BaBi2Al2O7 [R32] by HSE06 => calculated electronic band gap 4.6 eV
Mg$_2$GdAg [I4/mmm], 3 GPa by r2SCAN => calculated electronic band gap 0.0 eV
Mg$_3$Pb$_4$S$_7$ [R$\bar{3}$m], 3 GPa by PBEsol => calculated electronic band gap 0.0 eV
UNi4Al [F-43m], +2% biaxial strain in the (001) plane by PBEsol => calculated electronic band gap 0.0 eV
Rb$_2$MgIBr$_3$ [Immm], 3 GPa by HLE17 => calculated electronic band gap 4.4 eV
Sr$_3$SnGe$_5$P$_6$ [Cm] by PBEsol => calculated electronic band gap 0.0 eV
Mg$_2$HgZnSe$_3$S [Cm], 4.5 GPa by r2SCAN => calculated electronic band gap 1.9 eV
YUO$_4$ [P4/mmm], +2.4% isotropic strain within the (001) plane by PBEsol (remark: doubtful) => calculated electronic band gap 0.0 eV
CBrN [Pmmn] by HSE06+D3 => calculated electronic band gap 6.5 eV
BaVS$_3$ [Pm$\bar{3}$m], 4 GPa by PBEsol => calculated electronic band gap 0.0 eV
C$_2$H$_6$Cd [P2$_1$/c], 2 GPa by HSE06+D3 => calculated electronic band gap 4.9 eV
Tm3PbGe [Pm-3m] by MVS => calculated electronic band gap 0.0 eV
Cd$_2$Hg$_3$S$_3$Se$_2$ [Imm2] by LDA => calculated electronic band gap 0.0 eV
NpMn$_2$Si$_2$ [P4/mmm] by rMS-RPBEl (remark: doubtful) => calculated electronic band gap 0.0 eV
NdPd2Sn2 [I4/mmm], -1% uniaxial deformation along [100] by HLE17 => calculated electronic band gap 0.0 eV
AlSiO3 [P-31m], +0.5% biaxial strain in the (0001) plane by QSGW => calculated electronic band gap 9.0 eV
Fe$_2$PdNi$_5$ [Pmmm] by PBEsol => calculated electronic band gap 0.0 eV
Ni$_5$Au$_2$Sb [I4/mmm] by OFR2 => calculated electronic band gap 0.0 eV
MgV$_2$O$_2$F$_8$ [C2/m] by r2SCAN+D3(BJ) => calculated electronic band gap 3.7 eV
Rh5Pt [P-62m], on the lattice of Pd5Pt by HSE12s => calculated electronic band gap 0.0 eV
Tl$_6$WO$_{12}$ [R$\bar{3}$] by GW (G₀W₀@HSE06) => calculated electronic band gap 1.3 eV
Fe$_9$Al$_2$Ga [C2/c] by PBEsol+DMFT => calculated electronic band gap 0.0 eV
LaAuS$_2$ [Pnnm] by DD-RSH-CAM => calculated electronic band gap 2.8 eV
CaAgSb [Pnma], (001) biaxial strain, ε$_∥$ = +1.5%, ε$_⊥$ = 0 by ωB97X => calculated electronic band gap 4.3 eV
CaNaAuGeS4 [C2] by HSE06 => calculated electronic band gap 2.9 eV
Ba$_3$SrRh$_2$O$_9$ [P$\bar{3}$m1], 1.5 GPa by PBEsol => calculated electronic band gap 0.0 eV
CdGeI4 [C2/m], at 4 GPa by r2SCANh => calculated electronic band gap 2.4 eV
Ga$_4$Al$_3$P$_2$As$_5$ [Imm2] by LDA => calculated electronic band gap 1.3 eV
Pb$_3$HgTe$_4$ [R$\bar{3}$m] by GW (G₀W₀@r2SCAN) => calculated electronic band gap 0.4 eV
Nb$_2$CoCu [I4/mmm], +3% axial strain along [110] at fixed cross-section by PBEsol => calculated electronic band gap 0.0 eV
V$_5$Pd [C2/m], -2.25% isotropic strain within the (001) plane by HSE06 => calculated electronic band gap 0.0 eV
ZrTiSe$_2$Te$_2$ [P$\bar{3}$m1] by OFR2 => calculated electronic band gap 0.0 eV